{"formula": "BaPtZn2Sn", "sg": "I4mm, No. 107", "xc": "DFT (r2SCAN)", "real dielectric function ε_1(633 nm)": -6.7, "dielectric loss factor ε″ at 633 nm wavelength": 24}
{"formula": "Sc2Ni2Sn", "sg": "Cmmm", "xc": "DFT (r2SCAN)", "average QTAIM charge of Sc [e]": 1.53, "average QTAIM charge of Ni [e]": -1.07, "average QTAIM charge of Sn [e]": -0.92}
{"formula": "ordered PtSb0.75As0.25", "sg": "P-6m2, No. 187", "xc": "DFT (r2SCAN)", "imaginary part of the interband dielectric function at 3 eV": 8.4, "imaginary part of the interband dielectric function at 5 eV": 8.4}
{"formula": "HfRh2Si2", "sg": "I4/mmm", "xc": "DFT (r2SCAN)", "imaginary part of the interband dielectric function at 3 eV": 11, "imaginary part of the interband dielectric function at 5 eV": 8.1}
{"formula": "Ba3Ca2(PO4)3F", "sg": "P63/m, No. 176", "xc": "DFT (r2SCAN)", "E above hull [meV atom⁻¹]": 28, "E_coh [eV atom⁻¹]": 5.85, "calculated density [g/cm³]": 4.24}
{"formula": "LaPt2O4", "sg": "I41/a, No. 88", "xc": "DFT (r2SCAN)", "rigidity modulus [GPa]": 39.7, "E-modulus [GPa]": 110, "lateral contraction ratio ν": 0.39, "calculated density [g/cm³]": 10.7, "hydrostatic bulk modulus [GPa]": 156, "elastic anisotropy (universal index)": 6.2}
{"formula": "Y2Cu7Al3", "sg": "P2/m, No. 10", "xc": "DFT (r2SCAN)", "average QTAIM charge of Y [e]": 1.69, "average QTAIM charge of Cu [e]": -0.91, "average QTAIM charge of Al [e]": 1.00}
{"formula": "CeIrAlH2", "sg": "P63/mmc, No. 194", "xc": "DFT (r2SCAN)", "remark": "metallic, and in good metals electrons carry most of the heat", "bulk modulus divided by modulus of rigidity": 2.42, "speed of longitudinal sound waves [km s⁻¹]": 4.17, "transverse acoustic velocity [km s⁻¹]": 2.15, "average sound velocity [km s⁻¹]": 2.41, "Debye temperature θ_D [K]": 298, "glass limit of κ_lat [W m⁻¹ K⁻¹]": 0.81}
{"formula": "CsSrAsSe4", "sg": "P21/m, No. 11", "xc": "r²SCAN+rVV10", "calculated direct band gap [eV]": 1.41}
{"formula": "YTa2Fe9", "sg": "R-3m, No. 166", "xc": "DFT (r2SCAN)", "heat of formation [eV atom⁻¹]": -0.04}
{"formula": "MgFeAs", "sg": "P4/nmm, No. 129", "xc": "DFT (r2SCAN)", "total magnetic moment per atom [Bohr magnetons per atom]": 0.00}
{"formula": "Rb2WBr5Cl", "sg": "Fmm2", "xc": "r²SCAN+U+rVV10 shifted to the HSE06 gap", "n(0)": 2.02, "ε_∞": 4.10, "refractive index n (λ = 589 nm)": 2.28, "zero-frequency electronic birefringence Δn(0)": 0.117, "double refraction for 589 nm light": 0.443, "threshold energy for direct absorption of 1 per micrometer [eV]": 1.88}